short-circuited Ru(0001)/HfO$_{2}$(111)/Ru(0001) capacitor with a polar Pca2_1 film, 6 cation planes thick, hcp Ru strained to fit the film, abrupt single-domain model, polarization counted from cubic fluorite, with 1/2 O removed and 1/2 N added for each outermost cation at its top interface, polarized toward the top interface | RPBE on r²SCAN+rVV10 geometries (remark: not checked against measurements) | E$_{⊥}$ in the film (normal to the film plane, negative if opposing P): -0.7 MV/cm
short-circuited TiN(111)/Hf$_{0.5}$Zr$_{0.5}$O$_{2}$(001)/TiN(111) capacitor with a polar Pca2_1 film and Ti-terminated electrodes, 8 cation planes thick, ordered alloy, rock-salt TiN strained to fit the film, abrupt single-domain model, polarization counted from cubic fluorite, with Ta in place of all the outermost cations and 1/2 O added for each outermost cation at its top interface, polarized away from the top interface | PBEsol on r²SCAN+rVV10 geometries (remark: not checked against measurements; the film became distorted at an interface) | E$_{⊥}$ in the film (normal to the film plane, negative if opposing P): -4.8 MV/cm
Pt(111)/wz-Al$_{0.67}$Sc$_{0.33}$N(0001)/Pt(111) heterostructure under short-circuit conditions, 8 cation planes thick, ordered alloy with zigzag chains of the rarer cation, fcc Pt strained to fit the film, single domain, with In in place of all the outermost cations at its top interface, polarized away from the top interface | LDA on r²SCAN+rVV10 geometries (remark: not checked against measurements; an interface reacted) | E$_{⊥}$ in the film (normal to the film plane, negative if opposing P): -2.3 MV/cm
short-circuited IrO$_{2}$(100)/Hf$_{0.5}$Zr$_{0.5}$O$_{2}$(001)/IrO$_{2}$(100) capacitor with a polar Pca2_1 film and O-terminated electrodes, 8 cation planes thick, ordered alloy, rutile IrO2 strained to fit the film, abrupt single-domain model, polarization counted from cubic fluorite, with 1 O added for each outermost cation at its top interface, polarized away from the top interface | r²SCAN+rVV10 (remark: not checked against measurements; the film became distorted at an interface) | E$_{⊥}$ in the film (normal to the film plane, negative if opposing P): -11.4 MV/cm
Mo(110)/wz-Al$_{0.67}$Sc$_{0.33}$N(0001)/Mo(110) heterostructure under short-circuit conditions, 8 cation planes thick, ordered alloy with zigzag chains of the rarer cation, bcc Mo strained to fit the film, abrupt single-domain model, with Ta in place of the metal of the electrode's first plane at its top interface, polarized away from the top interface | LDA on r²SCAN+rVV10 geometries (remark: not checked against measurements) | E$_{⊥}$ in the film (normal to the film plane, negative if opposing P): 3.6 MV/cm
RuAl(110)/Pca2_1-Hf$_{0.5}$Zr$_{0.5}$O$_{2}$(001)/RuAl(110) heterostructure under short-circuit boundary conditions, 8 cation planes thick, ordered alloy, CsCl-type RuAl strained to fit the film, abrupt single-domain model, polarization counted from cubic fluorite | LDA on r²SCAN+rVV10 geometries (remark: not checked against measurements) | E$_{⊥}$ in the film (normal to the film plane, negative if opposing P): 0.3 MV/cm
short-circuited stack of SrO-terminated SrRuO$_{3}$(001) bottom electrode, tetragonal P4mm PbTiO$_{3}$ (001) film and Ir(001) top electrode, 17 cation planes thick, ending in TiO2, cubic perovskite SrRuO3 and fcc Ir strained to fit the film, abrupt single-domain model, polarized away from the top interface, reached by spontaneous reversal from the opposite polarity | PBEsol on r²SCAN+rVV10 geometries (remark: not checked against measurements; carriers spilled into the film in r2SCAN+rVV10, so barriers and fields reflect a pinned band edge, not the interface) | E$_{⊥}$ in the film (normal to the film plane, negative if opposing P): -1.9 MV/cm
MFM capacitor at 0 V (ferroelectric: tetragonal P4mm PbTiO$_{3}$ (001), both electrodes: Pt (001)), 17 cation planes thick, ending in TiO2, fcc Pt strained to fit the film, abrupt single-domain model, with Al in place of all the outermost cations at its top interface, polarized toward the top interface, reached by spontaneous reversal from the opposite polarity | RPBE on r²SCAN+rVV10 geometries (remark: not checked against measurements; carriers spilled into the film in r2SCAN+rVV10, so barriers and fields reflect a pinned band edge, not the interface) | E$_{⊥}$ in the film (normal to the film plane, negative if opposing P): -2.1 MV/cm